Computed values

formula & space group & method & remark & result \\
\hline
Sn$_{8}$AgSr$_{2}$ & P4/mmm, no. 123 & r²SCAN & metallic, and in good metals electrons carry most of the heat & B/G 3.07; longitudinal elastic wave velocity (v$_{l}$) 3.16 km/s; transverse speed of sound 1.51 km/s; mean sound velocity v$_{m}$ 1.69 km/s; θ$_{Debye}$ 166 K; amorphous limit of the lattice thermal conductivity 0.37 W m-1 K-1 \\
VAlCe$_{3}$S$_{7}$ & P6$_{3}$, no. 173 & r²SCAN & - & maximum spin moment within an atomic sphere 2.18 Bohr magnetons; avg. spin splitting (VBM − 1 eV to VBM) 0.002 eV; avg. spin splitting (CBM to CBM + 1 eV) 0.004 eV; total energy of the lowest non-AM ordering minus that of the lowest AM ordering -0.7 meV per magnetic atom \\
Pt$_{2}$Rh$_{8}$Fe & C2/m, no. 12 & r²SCAN & - & volume per atom 13.9 A^3/atom \\
SrGe$_{2}$F$_{6}$ & C2/m, no. 12 & r²SCAN+rVV10 & - & elastic stiffness C44 24.5 GPa; elastic stiffness C55 20.4 GPa; elastic stiffness C66 14.7 GPa; elastic stiffness C15 -12.2 GPa; elastic stiffness C25 -9.6 GPa; elastic stiffness C35 1.9 GPa \\
La12Ir6In & Im-3 & r²SCAN & - & small-sphere absorption in water over the 400–700 nm range 18 μm²/μm³; small-sphere absorption in water over the 700–1350 nm range 4.7 μm²/μm³ \\
Nb$_{2}$TaGa$_{2}$S$_{6}$ & R32, no. 155 & r²SCAN+rVV10 & - & EFG V$_{zz}$ (Ga) -3.19 ×10²¹ V/m²; Ga-site field-gradient asymmetry parameter 0.00; magnitude of C$_{Q}$(Ga) 13.2 MHz; highest nuclear quadrupole resonance frequency of gallium 6.60 MHz; EFG V$_{zz}$ (Ta) -11.7 ×10²¹ V/m²; Ta-site field-gradient asymmetry parameter 0.00 \\
PuPm$_{3}$Na$_{4}$S$_{8}$ & R$\bar{3}$m, no. 166 & r²SCAN & - & local magnetic moment on Pu excluding 4f moments 4.73 Bohr magnetons \\
Li$_{6}$Ge$_{2}$O$_{7}$ & P2$_{1}$/c, no. 14 & r²SCAN & - & volume per atom 10.0 A^3/atom \\
Pt$_{3}$Si$_{4}$ & C2/m, no. 12 & r²SCAN & - & ρλ product along the least favorable axis 17.5 ×10⁻¹⁶ Ω m² \\
TcPaPO & P4/nmm, no. 129 & r²SCAN & - & closest Tc–P contact distance 2.34 Å; closest Pa–O contact distance 2.38 Å \\
Cu3Al & I4/mmm & r²SCAN & - & reflectance at 450 nm 51 %; reflectance at 550 nm 36 %; reflectance at 633 nm 87 %; reflectance at 650 nm 89 % \\
PdTeI$_{6}$ & C2/m, no. 12 & r²SCAN+rVV10 & - & calculated band gap E$_{g}$ 0.63 eV \\